We ran HISS on a Si dangling bond back-bonded to three O atoms near the interface of SiO2 on Si0.5Ge0.5(001) strained to Si (3.6 Å into the amorphous SiO2 from interface 2, total charge 0, reaction: Si-H + H′2 → Si-H′ + HH′) (remark: one path at one site in one model; an end point may not be fully relaxed; the same calculation in HSE06 missed its lab check) and found that its E(initial) w.r.t. isolated passivated site (q = 0) + gas-phase H2 is 0.33 eV, its TS energy vs. isolated neutral passivated site + H2(g) is 2.85 eV and its energy of the final configuration relative to an isolated uncharged passivated centre and one H2 molecule in vacuum is 0.08 eV.
We ran LAK on r2SCAN geometries on an O atom (bonded to 3 Ga; 3.33 Å from the defect) at interstitial H (charge -1; as a hydroxyl; nearest metals Ga at 2.5 Å, Ga at 2.6 Å, Ga at 2.9 Å, Ga at 3.2 Å and Ga at 3.2 Å) in amorphous Ga2O3 (remark: such values missed their lab check; a learned potential made the glass; it may ionize in a larger cell; metals trap two of the electrons) and found that its nuclear quadrupole coupling constant C_Q of ¹⁷O is 4.83 MHz.
When an O atom (bonded to 3 In and 1 Zn; 3.64 Å from the defect) at an O vacancy with one H 2.1 Å away (charge -1; as H on metal; the missing O was bonded to 1 In and 3 Zn; the metals nearest to the vacant site are Zn at 1.6 Å, Zn at 1.9 Å, In at 2.0 Å, Zn at 2.7 Å and Zn at 3.3 Å) in amorphous phase of In-Ga-Zn-O with 3:1:1 cation stoichiometry is calculated with DFT-r2SCAN (remark: such values missed their lab check; a learned potential made the glass; it may ionize in a larger cell; metals trap two of the electrons, and in HSE06 such forms are almost never as stable as charge +1), the nuclear quadrupole coupling constant C_Q of ¹⁷O is 2.33 MHz and the EFG tensor asymmetry is 0.54.
We ran harmonic transition-state theory on RPBE//rev-vdW-DF2 on CH3CH(CH3)OH(ads) → CH3CH(CH2)OH(ads) + H(ads) on Mo(110) at a N(CH3)2 precoverage of 4.5 nm⁻² (1.12 nm² cell) (remark: the layer rearranges into a higher form than its reference, and a lower one may exist; may be too fast, as any rise to the separated fragments isn't counted) and found that its log10(sr) at 300 °C, with sr the reactive sticking coefficient without blocking by the layer is -26.5.
When the formation of 2 H* from surface-bound H2 on the (211) facet of Rh with 2.2 Cp rings per nm² already adsorbed (1.78 nm² cell) is calculated with rev-vdW-DF2 (remark: this method missed its lab check on clean surfaces' barriers; the layer rearranges into a higher form than its reference, and a lower one may exist), the Ea of the reverse step, with the products adsorbed apart as the reference is 0.98 eV and the transition-state energy relative to the gas-phase reactant is 0.00 eV.
When the reaction Ru(CH2CHCH2)2(cod)* → Ru(CH2CHCH2)(CH2CHCH)(cod)* + H* on Ru(0001) precovered with 7.5 CO per nm² (1.59 nm² cell, cod: 1,5-cyclooctadiene) is calculated with harmonic transition-state theory on rev-vdW-DF2 (remark: this method missed its lab check on clean surfaces' barriers; any barrier to entering the layer is left out; may be too fast, as any rise to the separated fragments isn't counted), the log10(sr) at 300 °C, with sr the reactive sticking coefficient without blocking by the layer is 0.0.
When Mo substituting for Si at the (101) twin boundary in MnP-type NiSi (substituting for Si 3.2 Å from the boundary plane, one solute atom per 1.01 nm²) is calculated with DFT-r2SCAN (remark: not checked against measurements), the energy change on moving the solute from a substitutional site in bulk NiSi to the segregation site is -0.26 eV.
When Ni(Ge) in Ge (in its lowest form at each charge) is calculated with DFT-r2SCAN (remark: the spin is unsure), the lowest principal value of the force dipole tensor at defect charge q = -1, Fermi level at the top of the valence band (positive when it dilates the crystal) is -9.0 eV, the middle of the three eigenvalues of the elastic dipole P, charge state q = -1, Fermi level pinned at the VBM, P > 0 for expansion is -4.4 eV and the P_max(q = -1, EF = E_VBM), largest eigenvalue of the elastic dipole tensor (positive = expansion) is 2.8 eV.